First-principles data

With HSE06 hybrid DFT, we obtain for a neutral V_{As} center (site 2 of 2) in monoclinic In3PAs2 in P2_1 (periodic cell with 24 atoms) (remark: doubtful) a total spin moment ms of the cell of 0.000 μ_B and a largest local spin magnetic moment μ_spin of 0.000 μ_B.
Calculations on a Cd_{In} center in cubic InRuBa2O6 in Fm-3m (1 out of 4) with r2SCAN meta-GGA (remark: not the ground state) yield a total spin moment ms of the cell of 11 μ_B and a largest local spin magnetic moment μ_spin of 1.760 μ_B.
With HSE06 hybrid DFT, we obtain for a neutral N_{i} center in rhombohedral SnTi4Te8 in R-3m (periodic cell with 26 atoms) (remark: doubtful) a total spin moment ms of the cell of 1 μ_B.
With MS-B86bl, we obtain for a Cd_{V} center in scheelite scandium vanadate (1 out of 4) a total spin moment ms of the cell of 1 μ_B and a largest local spin magnetic moment μ_spin of 0.614 μ_B.
With GGA-PBEsol, we obtain for a neutral B_{i} center in hexagonal Pd12FeTi3 in P-6m2 (periodic cell with 48 atoms) (remark: doubtful) a total spin moment ms of the cell of 13.29 μ_B.
With r2SCAN meta-GGA, we obtain for Se substituting for F in rutile MgF2 in P42/mnm (under -1% of biaxial strain in the (001) plane, 1 in 16) a total spin moment ms of the cell of 1 μ_B and a largest local spin magnetic moment μ_spin of 0.529 μ_B.
Calculations on an O_{F} center in rhombohedral potassium hexafluorophosphate in R-3 (x_O = 16.7%) with DFT-LDA yield a total spin moment ms of the cell of 1 μ_B and a largest local spin magnetic moment μ_spin of 0.849 μ_B.
Calculations on a neutral P vacancy (site 3 of 5) in In2Al3P5 in Cm (30-atom cell) with PBEsol+D3 (remark: doubtful) yield a total spin moment ms of the cell of 0.216 μ_B and a largest local spin magnetic moment μ_spin of 0.043 μ_B.
With GGA-PBEsol, we obtain for N substituting for O (next to 1 Bi and 2 Ga) in GaBiO4 in Cmmm (1 in 16) a total spin moment ms of the cell of 0.992 μ_B and a largest local spin magnetic moment μ_spin of 0.606 μ_B.
Calculations on a Ge_{P} center (site 1 of 6) in rhombohedral Ga3In4P6As in R3m (1 out of 18) with r2SCAN+rVV10 (remark: doubtful: the moment doesn't fit the electron count, so bands are partly filled on this k-mesh) yield a total spin moment ms of the cell of 0.545 μ_B and a largest local spin magnetic moment μ_spin of 0.055 μ_B.
With r2SCAN meta-GGA, we obtain for a neutral V_{As} center (site 3 of 4) in rhombohedral Al4B3P3As4 in R3m (periodic cell with 56 atoms) a total spin moment ms of the cell of 1 μ_B and a largest local spin magnetic moment μ_spin of 0.376 μ_B.
With SOGGA, we obtain for an In_{Si} center in orthorhombic CdLi2SiO4 in Pmn2_1 (1 out of 4) a total spin moment ms of the cell of 1 μ_B and a largest local spin magnetic moment μ_spin of 0.162 μ_B.
With r2SCAN+D3(BJ)-ATM, we obtain for a C_{N} center (site 2 of 3) in alpha-triphosphorus pentanitride in C2/c (1 out of 20) a total spin moment ms of the cell of 1 μ_B and a largest local spin magnetic moment μ_spin of 0.402 μ_B.
Calculations on a neutral V_{Li} center in zinc-blende lithium bromide (periodic cell with 54 atoms) with DFT-LDA yield a total spin moment ms of the cell of 1 μ_B and a largest local spin magnetic moment μ_spin of 0.185 μ_B.
Calculations on a Hg_{In} center (site 1 of 2) in rhombohedral In2AcRbBr6 in R3 (1 out of 6) with r2SCAN meta-GGA yield a total spin moment ms of the cell of 1 μ_B and a largest local spin magnetic moment μ_spin of 0.378 μ_B.
With r2SCAN meta-GGA, we obtain for a Se_{N} center in chalcopyrite-type CuPN2 (1 out of 20) (remark: doubtful: the cell isn't fully relaxed) a total spin moment ms of the cell of 1 μ_B and a largest local spin magnetic moment μ_spin of 0.209 μ_B.
With PBEsol+SOC, we obtain for Mn substituting for Cu in CuAsSe2 in Pnma (12.5% Mn) (remark: doubtful: the moment doesn't fit the electron count, so bands are partly filled on this k-mesh) a total spin moment ms of the cell of 4.901 μ_B, a largest local spin magnetic moment μ_spin of 4.065 μ_B and a maximum magnitude of the site-projected orbital moment of 0.018 μ_B.
With GGA-PBEsol, we obtain for a Pb_{Li} center (next to 6 Cl) in cubic Li4Cl3Br in Pm-3m (1 out of 32) a total spin moment ms of the cell of 0.997 μ_B and a largest local spin magnetic moment μ_spin of 0.291 μ_B.
With PBEsol+SOC, we obtain for a Mn_{Mg} center in rhombohedral magnesium cyanamide in R-3m (1 out of 8) a total spin moment ms of the cell of 5.001 μ_B, a largest local spin magnetic moment μ_spin of 4.349 μ_B and a maximum magnitude of the site-projected orbital moment of 0.000 μ_B.
With DFT-LDA, we obtain for Mg substituting for W in CaWO4 in I41/a (1 in 8) a total spin moment ms of the cell of 3.996 μ_B and a largest local spin magnetic moment μ_spin of 0.658 μ_B.
Calculations on a Cr_{In} center in cubic InPd3 in Pm-3m (1 out of 8) with DFT-LDA (remark: doubtful) yield a total spin moment ms of the cell of 2.115 μ_B.
With r2SCAN+rVV10, we obtain for a Ti_{Y} center (6-fold site) in rhombohedral FeY7I12 in R-3 (1 out of 14) a total spin moment ms of the cell of 1 μ_B and a largest local spin magnetic moment μ_spin of 1.936 μ_B.
With GGA-PBEsol, we obtain for a Zn_{Al} center (next to 3 P and 1 Sb) in trigonal AlGa3P3Sb in P3m1 (1 out of 6) (remark: doubtful) a total spin moment ms of the cell of 0.242 μ_B and a largest local spin magnetic moment μ_spin of 0.030 μ_B.
Calculations on a Sn_{Ta} center in 1:2 ordered perovskite barium cobalt tantalate (1 out of 4) with BEEF-vdW yield a total spin moment ms of the cell of 7 μ_B and a largest local spin magnetic moment μ_spin of 2.809 μ_B.
With mBEEF, we obtain for As substituting for Mg in MgAl2O4 in Cmcm (1 in 6) a total spin moment ms of the cell of 0.998 μ_B and a largest local spin magnetic moment μ_spin of 0.479 μ_B.
With GGA-PBEsol, we obtain for an Au_{Y} center (site 1 of 2) in cubic yttria in Ia-3 (1 out of 16) a total spin moment ms of the cell of 2 μ_B and a largest local spin magnetic moment μ_spin of 0.790 μ_B.
With DFT-LDA, we obtain for Ge substituting for Nb in fergusonite LuNbO4 in C2/c (1 in 4) a total spin moment ms of the cell of 0.958 μ_B and a largest local spin magnetic moment μ_spin of 0.143 μ_B.
With SCAN+rVV10, we obtain for Pb substituting for Na in Na2MgH4Se2O10 in P-1 (1 in 4) a total spin moment ms of the cell of 1 μ_B and a largest local spin magnetic moment μ_spin of 0.390 μ_B.
With GGA-PBEsol, we obtain for a neutral V_{Ga} center in tetragonal GaTlLi2Se4 in I-4 (periodic cell with 64 atoms) a total spin moment ms of the cell of 1 μ_B and a largest local spin magnetic moment μ_spin of 0.195 μ_B.
Calculations on Hf substituting for Ni in Ni2SiO4 in Fd-3m (1 in 8) with r2SCAN meta-GGA (remark: doubtful) yield a total spin moment ms of the cell of 12 μ_B.
With r2SCAN+rVV10, we obtain for a Pb_{Al} center (site 1 of 2) in trigonal AlGa3P4 in P3m1 (1 out of 6) (remark: doubtful) a total spin moment ms of the cell of 0.125 μ_B and a largest local spin magnetic moment μ_spin of 0.015 μ_B.
With MS-B86bl, we obtain for a neutral In vacancy (next to 3 P and 1 Sb) in In2Ga4P3Sb3 in P3m1 (48-atom cell) (remark: doubtful: the moment doesn't fit the electron count, so bands are partly filled on this k-mesh) a total spin moment ms of the cell of 0.776 μ_B and a largest local spin magnetic moment μ_spin of 0.069 μ_B.